Computed values

compound	system	functional	minimum Ag–Ag distance within the cluster [Å]	nearest-neighbor distance to a surface S atom [Å]	net Bader charge of the cluster [e]	total Hirshfeld spin moment of the cluster [μ_B]	cluster adhesion energy referenced to the unrelaxed gas-phase cluster in its supported shape (positive means bound) [eV]
supported Ag_3 cluster on 1L SnS2 (1T polytype)	most stable three-dimensional or standing geometry	r2SCAN+rVV10	2.62	2.49	0.59	0.0	3.01